Simulation summary

Task: estimate the G0W0@r2SCAN (with r2SCAN's spin-orbit coupling added) result for cesium hexafluorohafnate (Cs2HfF6) [P-3m1].
Answer: computed min. direct gap (G0W0, incl. SOC) 11.62 eV and computed E_g,dir − E_g (G0W0+SOC) 0.00 eV

Q: What does G0W0@r2SCAN (with r2SCAN's spin-orbit coupling added) give for Na3TaSe2S2 [Fmm2]?
A: The computed min. direct gap (G0W0, incl. SOC) is 3.33 eV and the computed E_g,dir − E_g (G0W0+SOC) is 0.00 eV.

Task: estimate the G0W0@r2SCAN (with r2SCAN's spin-orbit coupling added) result for BaBeSiO4 [P63].
Answer: computed min. direct gap (G0W0, incl. SOC) 7.69 eV and computed E_g,dir − E_g (G0W0+SOC) 0.12 eV

Q: What does G0W0@r2SCAN (with r2SCAN's spin-orbit coupling added) give for LuSF [P4/nmm]?
A: The computed min. direct gap (G0W0, incl. SOC) is 2.88 eV and the computed E_g,dir − E_g (G0W0+SOC) is 0.00 eV.

Task: estimate the G0W0@r2SCAN (with r2SCAN's spin-orbit coupling added) result for barium metatantalate (BaTa2O6) [Amm2].
Answer: computed min. direct gap (G0W0, incl. SOC) 4.79 eV and computed E_g,dir − E_g (G0W0+SOC) 0.65 eV

Q: What does G0W0@r2SCAN (with r2SCAN's spin-orbit coupling added) give for Be4OI6 [R3]?
A: The computed min. direct gap (G0W0, incl. SOC) is 5.45 eV and the computed E_g,dir − E_g (G0W0+SOC) is 0.00 eV.

Task: estimate the G0W0@r2SCAN (with r2SCAN's spin-orbit coupling added) result for KAgTe [P63/mmc].
Answer: computed min. direct gap (G0W0, incl. SOC) 1.49 eV and computed E_g,dir − E_g (G0W0+SOC) 0.00 eV

Task: estimate the G0W0@r2SCAN (with r2SCAN's spin-orbit coupling added) result for lutetium oxychloride (LuOCl) [R-3m].
Answer: computed min. direct gap (G0W0, incl. SOC) 7.04 eV and computed E_g,dir − E_g (G0W0+SOC) 0.14 eV

Task: estimate the G0W0@r2SCAN (with r2SCAN's spin-orbit coupling added) result for NaLaSe4 [P4/nbm].
Answer: computed min. direct gap (G0W0, incl. SOC) 2.60 eV and computed E_g,dir − E_g (G0W0+SOC) 0.82 eV

Q: What does G0W0@r2SCAN (with r2SCAN's spin-orbit coupling added) give for MgCd(SeO3)2 [P21/c]?
A: The computed min. direct gap (G0W0, incl. SOC) is 6.19 eV and the computed E_g,dir − E_g (G0W0+SOC) is 0.11 eV.

Q: What does G0W0@r2SCAN give for HB3O5 [Pca21]?
A: The computed min. direct gap (G0W0, incl. SOC) is 11.51 eV and the computed E_g,dir − E_g (G0W0+SOC) is 0.00 eV.

Task: estimate the G0W0@r2SCAN result for hexagonal Na3P [P63/mmc].
Answer: computed min. direct gap (G0W0, incl. SOC) 1.57 eV and computed E_g,dir − E_g (G0W0+SOC) 0.00 eV

Q: What does G0W0@r2SCAN (with r2SCAN's spin-orbit coupling added) give for Pb3CdO4Br2 [I-4m2]?
A: The computed min. direct gap (G0W0, incl. SOC) is 1.65 eV and the computed E_g,dir − E_g (G0W0+SOC) is 0.31 eV.

Q: What does G0W0@r2SCAN (with r2SCAN's spin-orbit coupling added) give for BaHgO2 [P-31m]?
A: The computed min. direct gap (G0W0, incl. SOC) is 3.75 eV and the computed E_g,dir − E_g (G0W0+SOC) is 0.00 eV.

Q: What does G0W0@r2SCAN (with r2SCAN's spin-orbit coupling added) give for aluminum antimonide (AlSb)?
A: The computed min. direct gap (G0W0, incl. SOC) is 2.32 eV and the computed E_g,dir − E_g (G0W0+SOC) is 0.53 eV.

Q: What does G0W0@r2SCAN (with r2SCAN's spin-orbit coupling added) give for antifluorite Li2Te [Fm-3m]?
A: The computed min. direct gap (G0W0, incl. SOC) is 4.69 eV and the computed E_g,dir − E_g (G0W0+SOC) is 0.77 eV.

Task: estimate the G0W0@r2SCAN (with r2SCAN's spin-orbit coupling added) result for CsF2 [I4/mmm].
Answer: computed min. direct gap (G0W0, incl. SOC) 4.28 eV and computed E_g,dir − E_g (G0W0+SOC) 0.00 eV

Q: What does G0W0@r2SCAN give for metaboric acid (HBO2) [P212121]?
A: The computed min. direct gap (G0W0, incl. SOC) is 10.50 eV and the computed E_g,dir − E_g (G0W0+SOC) is 0.00 eV.

Q: What does G0W0@r2SCAN (with r2SCAN's spin-orbit coupling added) give for KBiP2S6 [P21]?
A: The computed min. direct gap (G0W0, incl. SOC) is 2.96 eV and the computed E_g,dir − E_g (G0W0+SOC) is 0.18 eV.

Q: What does G0W0@r2SCAN give for K2NaAlH5 [C2]?
A: The computed min. direct gap (G0W0, incl. SOC) is 1.28 eV and the computed E_g,dir − E_g (G0W0+SOC) is 0.00 eV.

Task: estimate the G0W0@r2SCAN (with r2SCAN's spin-orbit coupling added) result for NaBi(SO4)2 [C2/m].
Answer: computed min. direct gap (G0W0, incl. SOC) 5.82 eV and computed E_g,dir − E_g (G0W0+SOC) 0.22 eV

Q: What does G0W0@r2SCAN (with r2SCAN's spin-orbit coupling added) give for SrZnF4 [I41/a]?
A: The computed min. direct gap (G0W0, incl. SOC) is 9.68 eV and the computed E_g,dir − E_g (G0W0+SOC) is 0.00 eV.

Task: estimate the G0W0@r2SCAN (with r2SCAN's spin-orbit coupling added) result for MoSBr [F-43m].
Answer: computed min. direct gap (G0W0, incl. SOC) 1.69 eV and computed E_g,dir − E_g (G0W0+SOC) 0.01 eV

Q: What does G0W0@r2SCAN (with r2SCAN's spin-orbit coupling added) give for La4O4Se3 [C2/m]?
A: The computed min. direct gap (G0W0, incl. SOC) is 2.24 eV and the computed E_g,dir − E_g (G0W0+SOC) is 0.13 eV.